As5 Ba10 Br4 Cl1 (R-3m) was studied in DFT (PBEsol), where its cell length a equals 4.723 Å, its c equals 115.6 Å, its density ρ equals 4.692 g/cm^3 and its mean nearest-neighbor separation equals 3.283 Å.